DFT results

Within r²SCAN+rVV10, the (011) surface of SnClF (space group Pnma) is found to have a surface formation energy of 0.27 J/m2. RhBi2 (space group P-1) was studied in r²SCAN+D4, where its formation energy equals -0.20 eV/atom. RbSb5S8 (space group Cm) was studied in r²SCAN+rVV10, where its compression modulus equals 26 GPa. Within r²SCAN+rVV10, MgSb2Te4 (space group R-3m) is found to have a lattice thermal conductivity κa at 300 K from r2SCAN BTE calculations of 1.91 W/m-K, a b-axis lattice thermal conductivity at 300 K from the Boltzmann transport equation with r2SCAN of 1.91 W/m-K, a c-axis phonon thermal conductivity κph at T = 300 K (Boltzmann transport equation, r²SCAN meta-GGA) of 0.64 W/m-K, a r2SCAN BTE mean free path Λ50 at 50% thermal conductivity accumulation at 300 K of 12.4 nm, a lattice contribution to the thermal conductivity at 300 K (directional average, single isotope per element, r2SCAN + BTE) of 1.49 W/m-K and a four-phonon contribution to the total scattering rate of heat-carrying phonons at 300 K (BTE, r2SCAN) of 9.4 %. LaNiGe₂ (space group Cmcm) was studied in r2SCAN, where its width of the hyperbolic energy window equals 0.00 eV, its C* (CIE L*C*h) equals 4, its lightness index L* equals 73.8, its a* (+ red, − green) equals -1, its CIE b* equals 4 and its minimum plasma energy over polarizations equals 3.30 eV. Within HSE06, Bi12RuO20 (space group I23) is found to have a computed minimum direct band gap of 2.08 eV. LiCaAs (space group Pnma) was studied in HSE06, where its computed minimum direct band gap equals 1.81 eV. Ba₃Zn₄ (space group Cmcm) was studied in r²SCAN, harmonic, where its largest vibrational wavenumber at the Brillouin-zone centre (r2SCAN, LO shift omitted) equals 178 1/cm, its largest-magnitude imaginary frequency in the r2SCAN phonon spectrum (shown as negative, 0 if none) equals -29 1/cm, its lowest zone-centre optical mode frequency calculated with r2SCAN (negative if imaginary) equals -12 1/cm, its maximum phonon energy ħω_max (r²SCAN) equals 179 1/cm and its minimum r2SCAN phonon frequency at cell-doubling zone-boundary points (negative if imaginary) equals -19 1/cm. Within r2SCAN, CaZn₂F₆ (space group C2/m) is found to have a compression modulus of 68 GPa. The (13-3) face of Ca₃Se₂S (space group Cc) was studied in r²SCAN+rVV10, where its surface formation energy equals 0.61 J/m2. Within r2SCAN, AgScSe2 (space group P-3m1) is found to have a formation energy of -1.28 eV/atom. Within r2SCAN, KCuZrS₃ (space group Cmcm) is found to have a theoretical density of 3.71 g/cm^3, an energy relative to competing phases of -73 meV per atom and a crystal binding energy relative to isolated atoms of 4.70 eV/atom.